DFT results

At the HSE level, AlBeRe3Si4 (#107) shows a computed VBM–CBM gap of 0.27 eV.